At the MACE-MPA-0 (machine-learned potential) level, Cu3RbOSe [P3m1] shows a bulk modulus of 22 GPa.
At the r2SCAN meta-GGA level, MgHgSeTe [P3m1] shows a volume of 31.2 Å³/atom.
At the MACE-MPA-0 (machine-learned potential) level, PtNiCo2Ca4N4 [Fmmm] shows a volume of 15.4 Å³/atom.
According to HSE12+SOC, CuRu7 [Fm-3m] (remark: doubtful) has a density of states within about 0.2 eV of the Fermi level of 0.894 states/eV per atom.
At the SCAN+rVV10 level, MoVP2 [P-3m1] shows a volume of 13.6 Å³/atom.
According to HSEsol, Cr3Sr2As2O2 [I-4m2] (under biaxial strain of -1% in the (001) plane) has a net magnetic moment of 0.35 μB/atom.
At the HSE06 hybrid DFT level, MnSr2O3 [C2/m] shows a computed band gap of 0.00 eV.
According to DD-RSH-CAM, ordered Sc0.25Al0.75N [Pm] ((100) in-plane biaxial strain of +3%, no out-of-plane cell relaxation) has a computed smallest direct gap of 4.840 eV.
At the PET-OMat-S (machine-learned potential) level, Hg5Mg2STe6 [R3m] shows a lowest optical phonon at the zone centre (negative if imaginary) of 13.85 cm⁻¹.
At the N12 level, AlGa3N3As [Cm] shows a computed band gap of 0.00 eV.
At the r2SCAN meta-GGA level, RuNiCaSi2 [I-4m2] shows a volume of 15.9 Å³/atom.
According to DFT (PBEsol), WHfGe2Si2 [P4mm] has a phonon-limited resistivity at 300 K of 21.3 μΩ cm.
At the HSE06 hybrid DFT level, CoAuO2 [P63/mmc] shows a computed band gap of 1.44 eV.
According to SCAN, ordered RhCd0.5Hg1.5 [Cmmm] (+3% uniaxial strain parallel to [010]) has a density of states within about 0.2 eV of the Fermi level of 0.384 states/eV per atom.
At the HSE06 hybrid DFT level, RbCs2AsF6 [Fm-3m] shows a computed band gap of 5.75 eV.
According to r2SCAN meta-GGA, Rb2AgInI4 [P2/m] has a mean distance from the Ag site to its 6 nearest neighbours of 3.228 Å.
According to DFT (PBEsol), Al2IrRhBa [I-4m2] has a formation energy of -0.58 eV/atom.
According to N12, AlIn2P2As [P3m1] ((0001) in-plane biaxial strain of +1%, no out-of-plane cell relaxation) has a computed band gap of 1.17 eV.
At the DFT (PBEsol) level, AlFeCuMo [P4mm] shows a volume of 12.5 Å³/atom.
According to DFT (PBEsol), ordered Si0.25Ge0.75C [Pm] (remark: doubtful: the cell and its end members may not have kept one structure) has an energy of mixing from SiC and GeC in the Ama2 structure of 28.98 meV/atom.
According to DFT (PBEsol), 4H-elemental silver [P63/mmc] (+1.2% uniaxial strain parallel to [11-20]) (remark: without LO-TO splitting) has a highest zone-center phonon frequency of 180 cm-1.
According to PET-OMAD-S (machine-learned potential), ordered Hf0.5Zr0.5O2 [Cmmm] (under an applied pressure of 3 GPa) has a volume of 12.4 Å³/atom.
According to DFT (PBEsol), AlRuBiLaO6 [R3] (under an applied pressure of 12 GPa) (remark: without LO-TO splitting) has a highest zone-center phonon frequency of 770 cm-1.
At the r2SCAN meta-GGA level, Ge13C [I-4m2] (under biaxial strain of +2% in the (001) plane) shows a lowest optical phonon at the zone centre (negative if imaginary) of 52.06 cm⁻¹.